DFT results

ordered Ta0.75Nb0.25Se2, nanosheet by PBEsol => mean distance to the nearest neighbour 2.583 Å, height between the outermost atoms 3.364 Å, lattice constant a 6.848 Å, mean distance from Ta to its 6 nearest neighbours 2.586 Å, mean distance from Nb to its 6 nearest neighbours 2.593 Å
BaMoS3(10-10) surface (No. 194), film thickness 11.5 Å by PBEsol => mean distance to the nearest neighbour 2.570 Å, distance between the film's outermost nuclei 9.679 Å, shortest distance between two atoms 2.411 Å
PdNiSi2(001) surface (No. 11), film thickness 5.9 Å by PBE => mean distance to the nearest neighbour 2.324 Å, distance between the film's outermost nuclei 4.744 Å, shortest distance between two atoms 2.283 Å
Ni, film with its surfaces parallel to the (0001) planes, thickness ≈ 10 Å, Co substituted for the outermost Ni by PBEsol => mean distance to the nearest neighbour 2.417 Å, height between the outermost atoms 7.947 Å, distance from a replaced site to the nearest atom of the rest of the film 2.409 Å
Pd2BiSb(11-20) surface (No. 187), film thickness 6.3 Å by PBE => mean distance to the nearest neighbour 2.705 Å, distance between the film's outermost nuclei 4.330 Å, shortest distance between two atoms 2.641 Å
WGeSi(001) surface (No. 63), film thickness 6.9 Å by PBEsol => mean distance to the nearest neighbour 2.543 Å, distance between the film's outermost nuclei 5.137 Å, shortest distance between two atoms 2.488 Å
HfO2(010) surface (No. 18), film thickness 10.3 Å by PBEsol => mean distance to the nearest neighbour 2.000 Å, distance between the film's outermost nuclei 9.797 Å, shortest distance between two atoms 1.913 Å
PbSnSe2(11-20) surface (No. 166), film thickness 6.4 Å by PBEsol => mean distance to the nearest neighbour 2.889 Å, distance between the film's outermost nuclei 4.076 Å, shortest distance between two atoms 2.834 Å
CoNiCu(010) surface (No. 44), film thickness 7.2 Å by PBE => mean distance to the nearest neighbour 2.445 Å, distance between the film's outermost nuclei 5.424 Å, shortest distance between two atoms 2.409 Å
GeSiO4 (P-421m), (100) surface, 6.5 Å film by PBE => mean distance to the nearest neighbour 1.775 Å, distance between the film's outermost nuclei 6.271 Å, shortest distance between two atoms 1.714 Å
rock-salt SrS(001) surface, film thickness 17.7 Å by LDA => mean distance to the nearest neighbour 2.935 Å, distance between the film's outermost nuclei 14.78 Å, shortest distance between two atoms 2.904 Å
V3GeN(110) surface (No. 63), film thickness 11.5 Å by r2SCAN => mean distance to the nearest neighbour 2.047 Å, distance between the film's outermost nuclei 10.59 Å, shortest distance between two atoms 1.840 Å
ordered Mg0.75Zn0.25O(010) surface (No. 12), film thickness 6.0 Å by PBEsol => mean distance to the nearest neighbour 1.994 Å, distance between the film's outermost nuclei 4.522 Å, shortest distance between two atoms 1.978 Å
ordered Sc0.5In0.5N(10-10) surface (No. 166), film thickness 3.8 Å by PBEsol => mean distance to the nearest neighbour 2.121 Å, distance between the film's outermost nuclei 2.380 Å, shortest distance between two atoms 2.051 Å
RuCo(10-10) surface (No. 164), film thickness 6.9 Å by PBE => mean distance to the nearest neighbour 2.481 Å, distance between the film's outermost nuclei 5.290 Å, shortest distance between two atoms 2.399 Å
CoCu(11-20) surface (No. 187), film thickness 6.1 Å by PBEsol => mean distance to the nearest neighbour 2.354 Å, distance between the film's outermost nuclei 4.897 Å, shortest distance between two atoms 2.271 Å
RuPdSi4(11-20) surface (No. 166), film thickness 8.0 Å by PBEsol => mean distance to the nearest neighbour 2.436 Å, distance between the film's outermost nuclei 6.245 Å, shortest distance between two atoms 2.363 Å
TiO2(B) (C2/m), (100) surface, 11.8 Å film by PBE => mean distance to the nearest neighbour 1.850 Å, distance between the film's outermost nuclei 10.17 Å, shortest distance between two atoms 1.732 Å
MgAl5(010) surface (No. 12), film thickness 7.3 Å by PBEsol => mean distance to the nearest neighbour 2.790 Å, distance between the film's outermost nuclei 6.156 Å, shortest distance between two atoms 2.745 Å
GePb3C3Sn(11-20) surface (No. 156), film thickness 3.9 Å by PBEsol => mean distance to the nearest neighbour 2.200 Å, distance between the film's outermost nuclei 3.499 Å, shortest distance between two atoms 2.076 Å
CdSnTe3(11-20) surface (No. 160), film thickness 8.9 Å by PBE => mean distance to the nearest neighbour 2.867 Å, distance between the film's outermost nuclei 8.257 Å, shortest distance between two atoms 2.798 Å
beta-FeP4(001) surface, film thickness 8.2 Å by PBEsol (remark: doubtful) => mean distance to the nearest neighbour 2.168 Å, distance between the film's outermost nuclei 6.386 Å, shortest distance between two atoms 2.089 Å
ZrMoTe8(100) surface (No. 89), film thickness 12.9 Å by PBEsol => mean distance to the nearest neighbour 2.827 Å, distance between the film's outermost nuclei 10.54 Å, shortest distance between two atoms 2.790 Å
ScSbSe2Te (No. 160), nanosheet, layer number N = 1 by PBE+D3(BJ) => mean distance to the nearest neighbour 2.805 Å, height between the outermost atoms 6.775 Å, lattice constant a 3.989 Å
Sb4S3Te3 (Cm), sheet, 1 layer by PBE+D3(BJ) => mean distance to the nearest neighbour 2.825 Å, height between the outermost atoms 7.004 Å, lattice constant a 4.059 Å, lattice constant b 7.023 Å
ordered Ta0.5Nb0.5Bi(010) surface (No. 44), film thickness 5.8 Å by PBE => mean distance to the nearest neighbour 2.875 Å, distance between the film's outermost nuclei 4.940 Å, shortest distance between two atoms 2.734 Å
PbTe(110) surface (No. 225), film thickness 9.0 Å by LDA => mean distance to the nearest neighbour 3.011 Å, distance between the film's outermost nuclei 6.999 Å, shortest distance between two atoms 3.005 Å
AlSb(100) surface (No. 119), film thickness 8.2 Å by PBE => mean distance to the nearest neighbour 2.819 Å, distance between the film's outermost nuclei 5.689 Å, shortest distance between two atoms 2.796 Å
ordered Hf0.5Ti0.5O2(100) surface (No. 31), film thickness 7.8 Å by PBEsol => mean distance to the nearest neighbour 1.846 Å, distance between the film's outermost nuclei 6.212 Å, shortest distance between two atoms 1.785 Å
CdI2-type VTe2, nanosheet, N = 5 layers by PBE+D3(BJ) => mean distance to the nearest neighbour 2.673 Å, height between the outermost atoms 29.09 Å, mean spacing of the layers 6.406 Å
ordered Cd0.5Hg0.5Te(11-20) surface (No. 156), film thickness 6.9 Å by PBEsol => mean distance to the nearest neighbour 2.760 Å, distance between the film's outermost nuclei 4.967 Å, shortest distance between two atoms 2.735 Å
Pb2CGe(11-20) surface (No. 160), film thickness 6.1 Å by PBEsol (remark: doubtful: the cells may differ in a second way, such as a distortion that only some of them made, so their differences needn't come from the stated change) => mean distance to the nearest neighbour 2.183 Å, distance between the film's outermost nuclei 5.425 Å, shortest distance between two atoms 1.309 Å